Calculated properties

## clean Cu(110), ordered monolayer of the thiol C10H5F17S (R-SH → RS* + ½ H2, R = 1H,1H,2H,2H-perfluorodecyl), molecular coverage 3.19 nm⁻², 2 per periodic cell
rev-vdW-DF2 results
remark: without the metal adatoms that real thiolates bind
number of gauche bonds in the tails: 0 per cell
mean number of bonds to the surface: 2 per molecule
mean bond length from the molecule's S to the surface's Cu: 2.26 Å

## vacuum-separated ZrO2 (010) slab containing 4 cation planes and constructed from the non-centrosymmetric orthorhombic structure (space group Pca2_1), c as the polar axis, 2 O removed from each side per 27 Å² cell, 2 F added for every O removed
r2SCAN on r2SCAN+rVV10 geometries results
remark: not checked against measurements; the bare film is only metastable; it may have no barrier to the lower form; only metastable
energy change from the bare film (per O replaced by 2 F, taking up HF and giving off H2O, negative if favorable): -2.485 eV

## reaction Ti(N(CH3)2)2Cl2* → Ti(N(CH3)2)Cl2* + N(CH3)2* on Al-terminated γ-TiAl(110) precovered with 3.7 CH3CH(CH2)CH3 per nm², supercell area of 1.37 nm²
harmonic transition-state theory on rev-vdW-DF2 results
remark: this method missed its lab check on clean surfaces' barriers; the surface itself rearranges; the layer rearranges into a higher form than its reference, and a lower one may exist; may include a further rebuilding of the surface; may be too fast, as any rise to the separated fragments isn't counted
log10 of the forward rate constant in s⁻¹ (200 °C): -14.4
log10 of the forward rate constant in s⁻¹ (300 °C): -10.4
log10 of the forward rate constant in s⁻¹ (400 °C): -7.6
log10 of the reaction probability per collision from the gas (300 °C, if the layer doesn't block it): -23.9

## cubic SrTiO3 (Pm-3m) with Mo on 3.7% of the Ti sites (6.2×10²⁰ cm⁻³), periodic array of neutral dopants, at the undoped r2SCAN lattice, site symmetry 4/mmm, no spin-orbit coupling
r²SCAN results
remark: not checked against measurements; another form is close in energy, and other methods may prefer it; its carriers are neither clearly free nor bound; the conduction band edge is ill-defined
shift on doping of the lowest level into which the conduction band edge splits (majority spin): -0.534 eV
spectral weight of the lowest level into which the conduction band edge splits (majority spin): 21 %
shift on doping of the second-lowest level into which the conduction band edge splits (majority spin): -0.268 eV
spectral weight of the second-lowest level into which the conduction band edge splits (majority spin): 15 %
shift on doping of the third-lowest level into which the conduction band edge splits (majority spin): 0.048 eV
spectral weight of the third-lowest level into which the conduction band edge splits (majority spin): 58 %

## HfZrO4 [Pc], Rh substitutional on Hf (RhHf), total spin moment of 1 μB in the 0 charge state and 0 μB in the -1 charge state
DD-r2SCAN results
mass-weighted displacement ΔQ between the charge states (0/-1): 1.78 amu^½ Å
largest displacement of an atom between the charge states (0/-1): 0.16 Å

## bare (110) facet of InP, etch step ClF3(g) → ClF2 (on 2 In) + F (on 1 P) (ClF3 breaking its Cl-F bond), 1.47 nm² supercell
rev-vdW-DF2//r2SCAN+rVV10 results
remark: not checked against measurements
reaction energy (from the separated reactants to the product): -4.54 eV

## amorphous In-Ga-Zn oxide (In:Ga:Zn = 2:3:1), O atom (neighbours Ga at 1.82 Å (which has 4 O), Ga at 1.82 Å (4 O), Zn at 2.15 Å (5 O); 2.85 Å from the defect) at interstitial H (charge -1; as H on metal; nearest metals In at 1.8 Å, In at 2.1 Å, Ga at 2.7 Å, Ga at 2.8 Å and In at 3.2 Å)
LAK ΔSCF on r2SCAN geometries results
remark: not checked against measurements; a learned potential made the glass; the structure isn't a minimum in HSE06; usually not the lowest form at this charge; includes a lasting rearrangement of the glass; without the cell's charged background, about 0.2 eV higher per unit of positive charge
core-level O 1s binding-energy shift (relative to its element's mean in the defect-free film): 0.12 eV

## NbB2 [P6/mmm], vacancy-mediated migration of Sb, occupying the Nb lattice site, associated with a missing Nb atom
PBEsol on r2SCAN geometries results
remark: not checked against measurements; activation energies built on it missed their lab check
migration barrier (within the (001) plane): 5.50 eV
upper bound on the migration barrier (in all three dimensions): 8.18 eV
top of the highest hop in which the guest moves (above the lowest guest-vacancy pair): 1.78 eV

## amorphous InGaZnO4 surface carrying 6.9 × 10¹⁴ OH/cm², band of the bend of OH bonded to Al and In (the lower in wavenumber of 2 such; one mode per cell) at the reacting site after the step O-AlCl2* + H2O → O-AlCl(OH)* + HCl (earlier: AlCl3 monomer binds at O-H and loses Cl as HCl), 1.2 nm² surface cell
PBEsol results
remark: such values missed their lab check in r2SCAN+rVV10; one small patch, and a learned potential made the glass; the product may have lower forms
harmonic wavenumber: 925 cm-1

## the reaction RuCl4* → RuCl3* + Cl* on Al-terminated RuAl(100) precovered with 5.6 Cl per nm², 1.07 nm² cell
harmonic transition-state theory on r2SCAN+rVV10//rev-vdW-DF2 results
remark: the same calculation in rev-vdW-DF2 missed its lab check on clean surfaces' barriers; the barrier may be too high, as the path starts above the reactants' lowest state; the layer rearranges into a higher form than its reference, and a lower one may exist; the search may have missed a lower arrangement of the layer; may be too fast, as any rise to the separated fragments isn't counted; may be bound too weakly, as this method favours another spin
log10 of the forward rate constant in s⁻¹ (200 °C): 2.8
log10 of the forward rate constant in s⁻¹ (300 °C): 4.7
log10 of the forward rate constant in s⁻¹ (400 °C): 6.0
log10 of the reaction probability per collision from the gas (300 °C, if the layer doesn't block it): 0.0

## amorphous indium gallium oxide with an atomic In:Ga ratio of 1:2, O atom (bonded to 1 In and 2 Ga; 2.87 Å from the defect) at interstitial H (charge -1; as H on metal; nearest metals Ga at 1.5 Å, In at 2.7 Å, Ga at 2.8 Å, Ga at 3.5 Å and Ga at 3.6 Å)
r²SCAN results
remark: not checked against measurements; a learned potential made the glass; usually not the lowest form at this charge; includes a lasting rearrangement of the glass; without the cell's charged background, about 0.2 eV higher per unit of positive charge; with the core hole its sign may differ
initial-state O 1s binding-energy shift (relative to its element's mean in the defect-free film): -0.18 eV
initial-state O 1s binding-energy shift (relative to the same atom without the defect): -0.21 eV

## monoclinic HfO2 [P21/c], Y substitutional on Hf next to H in an interstitial position (Y_Hf–H_i), N↑ − N↓ equivalent to 1 μB at q = -1 and 0 μB at q = -2, higher-lying local minimum at q = -1
HSE06 results
remark: one charge is never the lowest (negative U); the pair isn't bound at some charges; the host also self-traps holes; such barriers missed their lab check, and real ones can be far lower
Marcus capture barrier (hole capture at charge -2): 0.12 eV

## reaction Al(CH3CH(CH2)CH3)3* → Al(CH3CH(CH2)CH3)2* + CH3CH(CH2)CH3* on Al/Cu-terminated η2-CuAl(001) (axes b < c < a)
RPBE//rev-vdW-DF2 results
remark: this method puts whole depositions too far uphill; a pose with a barely broken bond is lower
reaction energy (each species adsorbed separately): -0.46 eV

## thermal ALD of CoSi2 on Si-terminated CoSi2(111) from CoH(PF3)4, then SiH3Cl, doses: 10 Pa for 2 s then 100 Pa for 10 s, with 5 s purges
a mean-field microkinetic model on r2SCAN+rVV10//rev-vdW-DF2 (worse than guessing on published processes) results
remark: this model missed its lab check; growth from the precursor alone may be false; some by-products' volatility is assumed; no growth of CoSi2; that may be false, as this functional puts deposition too far uphill; not yet steady
net Co growth per cycle (400 °C): 0.00 atoms/nm²
net Si growth per cycle (400 °C): 0.0074 atoms/nm²

## HfF3–OHf(OH)3 + H2O (aqueous Hf–O cleavage, HfO2 cluster model), hydrolytic cleavage in neat water with 3 additional explicit waters
ωB97M-V/SMD//B3LYP-D4 results
remark: this method missed its lab check; includes the metal's uptake of water; the metal may hold too few waters; forms with a further bridge, which can be much lower, were left out
Gibbs energy of the reactant complex relative to the separated reactants (25 °C): -142.3 kJ/mol
Gibbs energy of the transition state relative to the separated reactants (Hf-O breaks, 25 °C): -78.5 kJ/mol
Gibbs energy of the product complex relative to the separated reactants (25 °C): -94.4 kJ/mol

## inward diffusion of O at the N-terminated ε-TaN(10-11) surface, the most weakly bound atom of an adsorbed layer of 9.5 O atoms/nm² (8 per cell), with the others left on the surface, from its most stable site on the surface to that up to 2.15 Å deep
rev-vdW-DF2 + harmonic transition-state theory results
remark: not checked against measurements; the layer reconstructs the surface, and other reconstructions may be lower; metastable, as a structure with a displaced host atom lies lower; the highest saddle may be that of a move along the surface; the saddle leads to a state with a displaced host atom
log10 of the rate constant in s⁻¹ (200 °C): -10.0
log10 of the rate constant in s⁻¹ (300 °C): -5.9
log10 of the rate constant in s⁻¹ (400 °C): -3.1

## the gas-phase abstraction IrH(CO)4 + O → Ir(CO)4 + OH
ωB97X-D3(BJ) results
reaction entropy at 298 K and 1 bar: 22.0 J/(mol K)
zero-point contribution to the reaction enthalpy: -0.7 kJ/mol

## gaseous GaCl(NMe2), name: chloro(dimethylamido)gallium
binary-encounter-Bethe (BEB) theory on G0W0 levels//ωB97X-D3(BJ) results
remark: not checked against measurements
electron energy at the peak of the ionization cross section: 72 eV

## α-cristobalite SiO2(101) with a single-silanol density of 4.9 nm⁻², reaction O-Zr(C5H5)(NMe2)2* + H2 → O-ZrH(C5H5)(NMe2)* + HNMe2 (co-reactant's ligand exchange; following O-H* + ZrCp(NMe2)3 → O-Zr(C5H5)(NMe2)2* + HNMe2; the grafted Zr is bonded to one O of the surface), cell area 1.63 nm²
r2SCAN+rVV10 results
remark: not checked against measurements; other bonds change too
reaction energy (from the separated reactants to the separated products): -0.33 eV
reaction energy (from the separated reactants to the adsorbed products, before desorption): -0.07 eV

## GaAs [F-43m], nitrogen on the arsenic sublattice at the As-core 30° Shockley partial dislocation, Burgers vector 1/6⟨112⟩, line along ⟨110⟩, glide plane (111), core structure: glide set, with its core atoms paired along the line, one defect per 16.0 Å of line
HSE06 on r2SCAN geometries results
remark: the same calculation in r2SCAN missed its lab check in Si; includes the potential of a charged line, which depends on the cell
binding energy to the dislocation (positive if they attract, Fermi level at mid-gap, charge -2 at the core and 0 in the bulk): 0.65 eV

## (Si2O)≡Si• + Cl near the interface of HfO2/SiO2 on Si(001), 0.5 Å into the silicon from its lower (001) interface with SiO2 (interface 4)
r²SCAN results
remark: one site in one model; shallow levels aren't counted; a lower structure may be missing
stable charge across the gap of Si: 0.00 e

## gas-phase oxidative addition TaHCp2 + HI → TaH2Cp2I
ωB97X-D3(BJ) results
reaction entropy at 298 K and 1 bar: -175.6 J/(mol K)
zero-point contribution to the reaction enthalpy: 20.4 kJ/mol

## β-Si3N4(10-10) (4.5 NH2/nm², 4.5 NH/nm²) after Cl substitution of 1.5 NH2/nm², 1.32 nm² supercell
r2SCAN+rVV10 results
mean Bader charge before the modification (surface Si bonded to 1 Cl of the added atoms): 3.21 e
mean Bader charge after the modification (surface Si bonded to 1 Cl of the added atoms): 3.17 e
mean length of the intact back bonds to N before the modification (surface Si bonded to 1 Cl of the added atoms): 1.733 Å
mean length of the intact back bonds to N after the modification (surface Si bonded to 1 Cl of the added atoms): 1.719 Å

## NF3 adsorbed on Ge(100)-(2×1), with one OH and one H on each dimer, and every OH on the same side of the row, coverage 0.78 per nm², intact
r2SCAN+rVV10 results
remark: at best metastable, as a reacted form is lower in r2SCAN+rVV10
shortest nonbonded distance from adsorbate F to surface H: 2.29 Å
largest change in F-N bond length on adsorption: 0.007 Å

## gas-phase protolysis SiH(N(CH3)2)3 + HCl → SiHCl(N(CH3)2)2 + HN(CH3)2
transition-state theory with Eckart tunneling on r2SCAN-D4//ωB97X-D3(BJ) results
remark: the same calculation in ωB97M-V missed its lab check on rates; overstated, as the saddle lies below the reactants
log10 of the rate constant in cm³ molecule⁻¹ s⁻¹ (100 °C, high-pressure limit): -14.8
log10 of the rate constant in cm³ molecule⁻¹ s⁻¹ (200 °C, high-pressure limit): -14.7
log10 of the rate constant in cm³ molecule⁻¹ s⁻¹ (300 °C, high-pressure limit): -14.5
log10 of the rate constant in cm³ molecule⁻¹ s⁻¹ (400 °C, high-pressure limit): -14.4

## dissociation of adsorbed SiHCl3 into SiCl3* and H* on the Co/Si-terminated (100) surface of CoSi at a Cp precoverage of 1.9 nm⁻², supercell area of 1.56 nm²
harmonic transition-state theory on r2SCAN+rVV10//rev-vdW-DF2 results
remark: the same calculation in rev-vdW-DF2 missed its lab check on clean surfaces' barriers; the slab's lower magnetic state isn't used; may be too fast, as any rise to the separated fragments isn't counted
log10 of the forward rate constant in s⁻¹ (200 °C): 7.7
log10 of the forward rate constant in s⁻¹ (300 °C): 8.6
log10 of the forward rate constant in s⁻¹ (400 °C): 9.2

## 3C-SiC [F-43m], Al substitutional on Si next to C on the Si site (AlSi–CSi), 3C stacking, Q = 0 e, electron spin 1/2, symmetry ≈ Cs
r2SCAN on HSE06 geometries results
net spin on all the Al atoms: 0.04 electrons
net spin on all the C atoms: 0.92 electrons
net spin on all the Si atoms: 0.03 electrons

## hydroxylated α-Al2O3(0001), with 15.3 bridging OH per nm², surface O atom (bonded to H and 2 Al, and to Mg of the adsorbate; 0.1 Å above the adsorbate-free surface's top heavy atom) beside the adsorbed product of the step O-H* + O-Mg(C5H5)* → (O)2Mg* + CpH (earlier: MgCp2 binds at O-H and loses Cp as CpH), coverage 0.73 per nm²
r2SCAN on r2SCAN+rVV10 geometries results
remark: the product may have lower forms
Bader charge of O (ground state): -1.54 e
Bader charge of O (with the core hole, counting its charge): -0.92 e

## BPSG oxide with atomic ratios B/Si = 3/14 and P/Si = 2/14 (simulation cell Si28B6P4O75), reaction P-O + HCl → P-Cl + H-O of one molecule with one P-O bond, at one 1.56 Å bond picked for a low transition state, with the attacked P bonded to 4 O, and the leaving O to 1 P and 1 Si at an angle of 134° to the bond, before the molecule comes
r2SCAN+rVV10 results
remark: the glass is a bond-switching model
Bader charge of the attacked P: 3.76 e
Bader charge of the leaving O: -1.60 e

## amorphous In-Ga-Zn oxide (In:Ga:Zn = 3:2:1), O atom (bonded to 2 In, 1 Ga and 1 Zn; 3.00 Å from the defect) at interstitial H (charge +1; as a hydroxyl; nearest metals Ga at 2.5 Å, In at 2.6 Å, In at 2.7 Å, In at 2.8 Å and In at 2.8 Å)
HSE06 on r2SCAN geometries results
remark: such values missed their lab check; a learned potential made the glass
quadrupole coupling C_Q of ¹⁷O: 4.00 MHz

## clean Si(100)-p(2×2) with buckled dimers, N atom (in C6H18N3Ti; bonded to 2 C and Ti, and to Si of the surface) of the adsorbed product of the step Ti(NMe2)4 → Ti(NMe2)3* + NMe2*, coverage 0.85 × 10¹⁴ cm⁻²
PBEsol ΔSCF on r2SCAN+rVV10 geometries results
remark: not checked against measurements; the product may have lower forms
core-level N 1s binding-energy shift (relative to N bonded to 2 C and Ti in gaseous Ti(NMe2)4): 1.64 eV

## SiClI_ads → SiI_ads + Cl_ads on silicon-terminated Mo5Si3(110)
r2SCAN+rVV10//rev-vdW-DF2 results
remark: the same calculation in rev-vdW-DF2 missed its lab check
activation barrier from the adsorbed reactant: 0.84 eV